First-principles data

At the r2SCAN level, tetragonal LaNiP2Ru (space group I-4m2) shows a formation energy from the elements of -1.05 eV atom⁻¹.
At the r²SCAN+rVV10 level, orthorhombic Ag2Sb3Sr3 (space group Cmcm) shows a formation energy from the elements of -0.85 eV atom⁻¹.
At the r2SCAN level, orthorhombic AlGeSc (space group Pnma) shows a formation energy from the elements of -0.59 eV atom⁻¹.
At the r2SCAN level, monoclinic MnN3PaRb (space group P2_1/m) shows a formation energy from the elements of -1.07 eV atom⁻¹.
According to r2SCAN, Zr7Rh3 (space group P63mc) has a formation energy from the elements of -0.53 eV atom⁻¹.
According to r2SCAN, trigonal CGeNTi3 (space group P-3m1) has a formation energy from the elements of -1.22 eV atom⁻¹.
According to r2SCAN, Mg2Tl (space group P-62m) has a formation energy from the elements of -0.06 eV atom⁻¹.
At the r2SCAN level, GdAgOSe (space group P4bm) shows a formation energy from the elements of -2.13 eV atom⁻¹.
At the r2SCAN level, Y4AuInO (space group Cmcm) shows a formation energy from the elements of -1.35 eV atom⁻¹.
According to r2SCAN, orthorhombic CaNb2O7Y (space group Imma) has a formation energy from the elements of -3.24 eV atom⁻¹.
According to r2SCAN, orthorhombic Ge3Pd2 (space group Pnma) has a formation energy from the elements of -0.26 eV atom⁻¹.
At the r²SCAN+rVV10 level, LaY3Te4 (space group Cmmm) shows a formation energy from the elements of -1.61 eV atom⁻¹.
At the r²SCAN+U+rVV10 level, monoclinic C2H10Cr2N2O7 (space group C2/c) shows a formation energy from the elements of -0.85 eV atom⁻¹.
At the r2SCAN level, orthorhombic RhScZn (space group Cmcm) shows a formation energy from the elements of -0.75 eV atom⁻¹.
At the r2SCAN level, tetragonal Co4Pt (space group I4/m) shows a formation energy from the elements of -0.04 eV atom⁻¹.
At the r2SCAN level, cubic CoIrSiTi (space group F-43m) shows a formation energy from the elements of -0.79 eV atom⁻¹.
According to r2SCAN, orthorhombic Au4Ga4Mg3 (space group Immm) has a formation energy from the elements of -0.37 eV atom⁻¹.
At the r²SCAN+rVV10 level, cubic Br6H8N2Pt (space group Fm-3m) shows a formation energy from the elements of -0.55 eV atom⁻¹.
According to r2SCAN, Sc4TiSb5 (space group I4/mmm) has a formation energy from the elements of -0.96 eV atom⁻¹.
At the r²SCAN+U level, monoclinic Ce2Cl6K (space group C2/c) shows a formation energy from the elements of -2.55 eV atom⁻¹.
At the r²SCAN+rVV10 level, orthorhombic Fr2H3Li (space group Cmcm) shows a formation energy from the elements of -0.29 eV atom⁻¹.
According to r²SCAN+rVV10, tetragonal LaSbSn2 (space group P4/mmm) has a formation energy from the elements of -0.64 eV atom⁻¹.
At the r2SCAN level, Li5MgAu6 (space group P2/m) shows a formation energy from the elements of -0.55 eV atom⁻¹.
At the r2SCAN level, rhombohedral B6Co2Dy5 (space group R-3m) shows a formation energy from the elements of -0.55 eV atom⁻¹.
At the r2SCAN level, monoclinic Nb2NiSe4 (space group C2/m) shows a formation energy from the elements of -0.82 eV atom⁻¹.
According to r2SCAN, cubic InMgPt (space group F-43m) has a formation energy from the elements of -0.68 eV atom⁻¹.
At the r²SCAN+rVV10 level, triclinic C8H17NSSi (space group P-1) shows a formation energy from the elements of -0.12 eV atom⁻¹.
According to r2SCAN, InNp2F8 (space group C2/m) has a formation energy from the elements of -3.67 eV atom⁻¹.
At the r2SCAN level, rhombohedral K4O8RuSc3 (space group R-3m) shows a formation energy from the elements of -2.56 eV atom⁻¹.
At the r²SCAN+rVV10 level, monoclinic C4H16In2N2S7Sb2 (space group C2/c) shows a formation energy from the elements of -0.33 eV atom⁻¹.
According to r2SCAN, tetragonal Pt2Rh (space group I4/mmm) has a formation energy from the elements of -0.03 eV atom⁻¹.
According to r²SCAN+U, monoclinic O6PbVW (space group C2) has a formation energy from the elements of -2.13 eV atom⁻¹.